r2SCAN gives La6As2SbBi3 in C2/m an average distance from Bi to its 6 nearest neighbors of 3.305 Å. r2SCAN+D3(BJ) predicts that Bi$_2$Sb$_3$GaTe$_9$ in Cm has an average distance from Bi to its 6 nearest neighbors of 3.132 Å. r2SCAN predicts that Ru$_2$BiPb$_3$ in C2/m has an average distance from Bi to its 6 nearest neighbors of 3.099 Å and an average distance from Pb to its 6 nearest neighbors of 3.104 Å. r2SCAN gives Au$_6$In$_2$Bi$_3$Sb in Pm an average distance from Bi to its 6 nearest neighbors of 3.009 Å and an average distance from Sb to its 6 nearest neighbors of 2.897 Å. r2SCAN gives Cs$_2$Sr$_4$BiSbO$_{10}$ in C2/m an average distance from Bi to its 6 nearest neighbors of 2.122 Å and an average distance from Sb to its 6 nearest neighbors of 2.015 Å. HSE06 predicts that Ca$_4$BiSb$_3$O$_{14}$ in C2/m has an average distance from Bi to its 6 nearest neighbors of 2.057 Å and an average distance from Sb to its 6 nearest neighbors of 1.980 Å. HSE06+D3 predicts that ordered BiSbS$_{1.5}$Te$_{1.5}$ in Pm has an average distance from Bi to its 6 nearest neighbors of 2.969 Å. r2SCAN+rVV10 predicts that Ge2Bi3SbTe8 in Pm has an average distance from Bi to its 6 nearest neighbors of 3.153 Å and an average distance from Sb to its 6 nearest neighbors of 3.106 Å. r2SCAN predicts that La$_3$YBi$_3$Sb in Amm2 has an average distance from Bi to its 6 nearest neighbors of 3.282 Å. r2SCAN gives In3BiS2SeTe3 in Imm2 an average distance from Bi to its 6 nearest neighbors of 2.990 Å.